DFT results

InGeSe [R-3m, #166]
functional: r2SCAN+rVV10
formation energy: -0.43 eV per atom

PNO5 [P-1, #2]
functional: r2SCAN+rVV10
formation energy: -1.17 eV per atom

Mo3PN4 [P3m1, #156]
functional: r2SCAN+rVV10
remark: the magnetic order is undecided
magnetic moment: 0.00 μB per atom

SbAsSe4 [P21, #4]
functional: r2SCAN+rVV10
density: 5.27 g/cm³
energy above competing phases: 15 meV/atom
cohesive energy: 2.94 eV/atom